Calculated properties

Q: What does PBEsol give for cubic zirconium monohydride (ZrH) (Pm3̄)?
A: The calculated band-gap energy is 0.0 eV.

Q: What does HSE06 give for NaYTe2 (I41/amd)?
A: The calculated band-gap energy is 1.7 eV.

Q: What does HSE06 give for rhombohedral CdNaCl₃ (R3̄m)?
A: The calculated band-gap energy is 4.3 eV.

Q: What does r2SCAN give for monoclinic Fe₂Mn₃LiS₆ (C2)?
A: The calculated band-gap energy is 0.0 eV.